Simulation summary

formula & system & method & remark & absolute in-plane excess shear stress per surface parallel to the 5.06 Å cell edge [N/m] \\
\hline
freestanding (101)-oriented ZrO2 thin film 8 cation layers thick, cut from the ferroelectric orthorhombic Pca2_1 phase & polar axis ∥ c, double-sided H2O adsorption at 5 per 37 Å² per face & r²SCAN+rVV10 & not checked against measurements; includes the effect of the field from its faces' net charge; it may have no barrier to the lower form; only metastable & 0.04 \\